Simulation summary

Crystal & Theory & Remark & Result \\
\hline
Fm-3m PbTe(110)/Pm-3m KMgH₃(110) interface & r2SCAN+rVV10 with HSE06 band edges & - & valence band offset (PbTe relative to KMgH₃) 1.82 eV \\
I-42d AgGaTe₂(110)/I-42d AgAlTe₂(110) interface, coincidence cell 4 & r2SCAN+rVV10 with dielectric-dependent hybrid r2SCAN band edges & this method missed its lab check & valence band offset (AgGaTe₂ relative to AgAlTe₂) 0.31 eV; conduction band offset (AgGaTe₂ relative to AgAlTe₂) -0.82 eV \\